First-principles data

- 4H-SiC, (P_Si + H_i) complex, 4H polytype, charge +1, spin 1/2, on the hexagonal site of Si, about C3v symmetry, nucleus: H with 1 C at 1.09 Å and 1 P at 1.75 Å, part of the defect, 1.75 Å from the atom with the most spin: r²SCAN on HSE06 geometries (remark: this charge is never the stable one) isotropic ¹H HFCC a_iso -12.0 MHz, ¹H anisotropic hyperfine constant b (A∥ = a + 2b) 13.7 MHz, integrated spin magnetization in the atom's Voronoi volume 0.039 electrons
- the reactant complex of the gas-phase oxidative addition NiCl2 + SiH4 → NiH(SiH3)Cl2, triplet: r²SCAN-D4//ωB97X-D3(BJ) (remark: not checked against measurements) H − H(separated reactants) at 298 K -30.9 kJ mol⁻¹
- amorphous In2O3, O atom (bonded to 3 In; 3.94 Å from the defect) at interstitial H (charge -1; as H on metal; nearest metals In at 1.8 Å, In at 1.9 Å, In at 2.8 Å, In at 2.9 Å and In at 3.5 Å): r2SCAN (remark: such values missed their lab check; a learned potential made the glass; usually not the lowest form at this charge) electric quadrupole coupling constant C_Q of the O-17 nucleus 4.44 MHz, asymmetry parameter η of the electric field gradient tensor 0.28
- intermetallic LaNiSn (Pnma, orthorhombic), relaxed using the r2SCAN functional, b the shortest axis and a the longest: PBEsol + Boltzmann transport with a constant mean free path (remark: the same calculation in r2SCAN missed its lab check) apparent carrier density 1/(e·abs(⟨RH⟩)) at 295 K 2.28 ×10²² cm⁻³, carrier Hall mobility normalised to a mean free path of 1 nm at 295 K 1.26 cm² V⁻¹ s⁻¹
- F_O defect in amorphous InGaZnO4 with a low mass density of 5.53 g cm⁻³, fourfold-coordinated O site, originally 1.82 Å from Zn, 1.90 Å from Ga, 2.21 and 2.49 Å from two In: HISS (remark: a learned potential made the glass; not checked against measurements; one site in one model; includes a lasting rearrangement of the glass) (+/−) charge transition level below the CBM -0.02 eV
- the gas-phase reaction Ge(OiPr)4 → GeH(OiPr)3 + Me2CO: ωB97M(2)//PBE0-D3(BJ) (remark: not checked against measurements) enthalpy change of the reaction at 298 K 101.8 kJ mol⁻¹
- bare (100) face of TiN, reaction thiophene → C4H4S* (with its ring open), 1.16 nm² supercell: r²SCAN+rVV10 (remark: not checked against measurements) reaction energy with the products still adsorbed, referenced to the separated reactants -0.92 eV
- hydroxylated monoclinic HfO2(001) surface (7.6 bridging OH/nm²), Cl atom (in Cl4Ta; bonded to Ta; accepting an H bond from O) of the adsorbed product of the step O-H* + TaCl5 → O-TaCl4* + HCl, θ = 0.95 nm⁻²: HSE06 ΔSCF on r²SCAN+rVV10 geometries (remark: not checked against measurements; the product may have lower forms) Cl 2p3/2 binding energy minus the mean 2p3/2 binding energy of the inequivalent Cl atoms bonded to Ta in gaseous TaCl5 -2.73 eV
- reaction Al(CH3CH(CH2)CH3)(Cp)* → Al(CH3CH(CH2)CH3)* + (Cp)* on Al-terminated RuAl(100): rev-vdW-DF2 (remark: this method missed its lab check) activation barrier relative to the adsorbed reactant 0.62 eV
- the reaction CCH2CH2CO* → CCHCH2CO* + H* on Ru(0001): r²SCAN+rVV10//rev-vdW-DF2 (remark: the same calculation in rev-vdW-DF2 missed its lab check) activation barrier relative to the adsorbed reactant 0.48 eV
- reaction Ni(dmap)2(g) + 6 SiH2Cl2(g) → NiSi2(s) + 2 CH3N(CH3)CH2C(CH3)O(g) + 4 SiHCl3(g) + 5 H2(g), dmap: 1-dimethylamino-2-propoxide: optB88-vdW//rev-vdW-DF2 (remark: this method missed its lab check, putting depositions too far uphill) electronic contribution to the reaction energy -0.10 eV, ΔG_rxn (200 °C, each gas at 1 bar) -3.17 eV, ΔG_rxn (300 °C, each gas at 1 bar) -3.70 eV, ΔG_rxn (400 °C, each gas at 1 bar) -4.25 eV
- p(2×2) asymmetric-dimer reconstruction of clean Si(100), C atom (bonded to 3 H and Si; one of 3 alike) of intact adsorbed SiMe3(OH), θ = 0.85 nm⁻²: HSE06 ΔSCF on r²SCAN+rVV10 geometries (remark: its lab check passed, but had no case like this; at best metastable, as a reacted form is lower) C 1s XPS binding energy referred to the vacuum level of the surface before adsorption and calibrated to a single measured peak 289.78 eV
- bare α-Al2O3 (0001) substrate, C atom (bonded to 3 H and Al, and to Al of the surface; one of 2 alike) of intact adsorbed AlMe2(OiPr), θ = 0.73 nm⁻²: HSE06 ΔSCF on r²SCAN+rVV10 geometries (remark: not checked against measurements; at best metastable, as a reacted form is lower) C 1s XPS chemical shift vs. gas-phase DMAI (its C bonded to 3 H and Al) -0.04 eV
- a-InGaZnO (In:Ga:Zn = 4:1:1), In atom (with a share of the trapped electrons; neighbours O at 2.15, 2.15, 2.22 and 2.30 Å; nearest metal In at 2.98 Å; 1.91 Å from the defect) at an O vacancy (charge 0; the missing O was bonded to 4 In; nearest metals In at 1.7 Å, In at 1.9 Å, In at 2.4 Å, In at 2.7 Å and In at 3.5 Å): r²SCAN ΔSCF (remark: not checked against measurements; a learned potential made the glass) In 3d BE shift vs. mean In BE of the defect-free film -0.24 eV
- O-site F in amorphous In-Ga mixed oxide ([In]:[Ga] = 2:1), on a threefold-coordinated O site with Ga (1.92, 1.94 Å) and In (2.06 Å) neighbors in the pristine host: HSE06 (remark: a learned potential made the glass; not checked against measurements; one site in one model; includes a lasting rearrangement of the glass) O vacancy filling energy relative to ½F2 (q = 0 empty, q = +1 filled, EF at the CBM, negative if exothermic) -4.47 eV, O vacancy filling energy relative to ½F2 (q = +2 empty, q = +1 filled, EF at the CBM, negative if exothermic) -3.49 eV
- La-doped polar orthorhombic Hf0.75Zr0.25O2 (Pca2₁) with La on 12.5% of cation sites and charge-compensating vacancies on 3.12% of O sites, fully relaxed, one Hf21Zr7La4O62 special quasirandom structure (SQS), single-domain, x_1 along the long axis and x_3 along P, with P referenced to fluorite: HSE06 (remark: not checked against measurements; the polar phase is strongly distorted; uncertain, as one strain is very soft; functionals disagree widely) piezoelectric coefficient d33 0.5 pm/V
- Al_Hf–V_O pair at the 180° domain wall lying in the (100) plane of the polar o-phase (Pca2₁) of HfO2, with the tetragonal pattern reversed and the polar layers in register, charge +1, defect at (0, 0, 0) and (-0.25, -0.25, 0.25) of the non-polar parent's cell, 3-fold O site, one defect per 51 Å² of wall, wall moving with oxygen crossing the cation plane: PBEsol on r²SCAN+rVV10 geometries (remark: not checked against measurements) energy barrier for moving the defect-free domain wall over the same wall area 0.103 eV
- amorphous indium zinc oxide with an atomic In:Zn ratio of 1:1, Zn atom (neighbours O at 1.84, 1.87 and 1.91 Å; nearest metal Zn at 3.02 Å; 3.52 Å from the defect) at interstitial H (charge +1; as a hydroxyl; nearest metals Zn at 2.3 Å, Zn at 2.5 Å, In at 2.6 Å, Zn at 2.9 Å and In at 2.9 Å): HSE06 on r²SCAN geometries (remark: such values missed their lab check; a learned potential made the glass) ⁶⁷Zn quadrupole coupling constant (C_Q) 52.9 MHz, asymmetry parameter η of the electric field gradient tensor 0.45
- tetragonal (P42/nmc) ZrO2 with Mg on 3.12% of the cation sites and compensating vacancies on 1.56% of the O sites, clamped to the polar phase's (001) plane at -2% biaxial strain, in its own lowest orientation, one quasi-random Zr31MgO63 cell: r²SCAN+rVV10 average effective coordination number of Mg 5.5, average bond length of Mg 2.106 Å, average effective coordination number of Zr 6.9, average bond length of Zr 2.149 Å, average effective coordination number of O 3.5, average bond length of O 2.148 Å
- lone zinc atom on a free-standing one-layer 1T-SnS2 membrane with two S vacancies, one in each face and as near each other as possible, adsorption site, 46-atom periodic sheet: r²SCAN+rVV10 absolute HOMO level on the vacuum scale, atom side -5.98 eV, absolute LUMO level on the vacuum scale, atom side -4.96 eV
- a-WO3 surface (4.1 OH nm⁻²) representing the native oxide of tungsten, (dimethylamino)trimethylsilane adsorbed, 1.46 nm² supercell: r²SCAN+rVV10 (remark: one patch of a glass that a learned potential made) shortest distance from the molecule's N to the surface's W 2.44 Å, maximum relative elongation of the molecule's Si–N bonds on adsorption 6 %, Bader charge of the adsorbate 0.18 e
- SiI2OCH(CH2N(CH3)2)(CH3)(ad) → dmap(ad) + SiI2(ad) on the Ni/Si termination of NiSi(111), dmap: 1-dimethylamino-2-propoxide: harmonic transition-state theory on r²SCAN+rVV10//rev-vdW-DF2 (remark: the same calculation in rev-vdW-DF2 missed its lab check on barriers; the surface itself rearranges; a bond is so stretched that an adsorbate may be little more than its pieces) log10 of the reverse rate constant in s⁻¹ at 300 °C, per site at unit coverages 1.5
- polar orthorhombic (Pca21) Hf0.5Zr0.5O2 with Ga on 6.25% of the cation sites and Ta on 6.25% of the cation sites, stress-free, one quasi-random Hf14Zr14Ga2Ta2O64 cell: r²SCAN+rVV10 average Bader charge of Ga 2.02 e, average Bader charge of Hf 2.73 e, average Bader charge of Zr 2.69 e, average Bader charge of Ta 3.04 e, average Bader charge of O -1.34 e
- amorphous gallium zinc oxide with an atomic Ga:Zn ratio of 1:5, Zn atom (bonded to 4 O; 3.12 Å from the defect) at interstitial H (charge -1; as a hydroxyl; nearest metals Zn at 2.4 Å, Zn at 2.4 Å, Zn at 2.6 Å, Zn at 2.6 Å and Zn at 2.7 Å): LAK on r²SCAN geometries (remark: such values missed their lab check; a learned potential made the glass; metals trap two of the electrons, and in HSE06 such forms are almost never as stable as charge +1; includes a lasting rearrangement of the glass) ⁶⁷Zn quadrupole coupling constant (C_Q) 24.1 MHz
- gaseous Ni(acac), name: (acetylacetonato)nickel: ωB97M-V//ωB97X-D3(BJ) energy change on structural relaxation of the cation after vertical ionization -0.13 eV, E(anion//anion) − E(anion//neutral) -0.17 eV
- the aqueous equilibrium [NbOF4(H2O)]⁻ + HF ⇌ [NbF5(OH)]⁻ + H2O: r²SCAN-D4/SMD//B3LYP-D4 with 12 explicit outer waters (remark: not checked against measurements, and ωB97M-V/SMD's mean absolute error on binding constants is 1.8 log units) log_10 K (25 °C) -0.8
- the gas-phase dissociative ionization e⁻ + ScCl3(PH3) → ScCl3 + PH3⁺ + 2 e⁻: ωB97M-V//ωB97X-D3(BJ) (remark: not checked against measurements) thermochemical threshold at 0 K 10.71 eV
- gas-phase dissociative ionization e⁻ + AlMe2(NMe2) → AlMe2⁺ + NMe2 + 2 e⁻: B2GP-PLYP-D3(BJ)//ωB97X-D3(BJ) (remark: not checked against measurements) thermochemical threshold at 0 K 10.18 eV
- wurtzite-type Al0.67Sc0.33N(0001) capacitor with C-terminated TiC(111) electrodes at zero bias, 8 cation planes thick, ordered alloy with zigzag chains of the rarer cation, rock-salt TiC strained to fit the film, single domain, at the interface that the polarization points toward: r²SCAN+rVV10 (remark: not checked against measurements; the electrode is strained by up to 7.1%; an electrode reconstructed; an interface reacted) number of contacts per unit area between film Al and electrode C atoms 7.2 per nm², minimum d(Al–C) across the interface (film Al, electrode C) 2.08 Å, average Al(film)–C(electrode) contact distance 2.09 Å, number of contacts per unit area between film Sc and electrode C atoms 7.2 per nm², minimum d(Sc–C) across the interface (film Sc, electrode C) 2.38 Å, average Sc(film)–C(electrode) contact distance 2.48 Å
- gas-phase dissociation SnCl4(NMe3) → SnCl4 + NMe3: B2GP-PLYP-D3(BJ)//ωB97X-D3(BJ) (remark: not checked against measurements) D_0 0.88 eV
- restructured a-SiO2 with F after adsorption of 4.1 HF molecules per nm², 1.45 nm² surface cell: r²SCAN+rVV10 (remark: a rebuilt layer, which a real surface needn't reach; one patch of a glass that a learned potential made) mean Bader charge of lifted surface O bonded to 2 H from the added atoms, before modification -1.68 e, final mean Bader charge on lifted surface O with 2 bonds to added H -1.19 e
- HF-assisted hydrolysis of the Si–N bond in the silicon nitride cluster model Si(NH2)2(OH)-NHSiH3 in aqueous solution, microsolvated by 3 extra waters, 1 mol/L etchant, associative route: ωB97M-V/C-PCM//B3LYP-D4 (remark: this method missed its lab check; in ωB97M-V/SMD it lies below a neighboring minimum, so is no barrier from that side) Gibbs free energy change from the isolated reactants to the second transition state (hydrogen transfer) at 25 °C 7.6 kJ mol⁻¹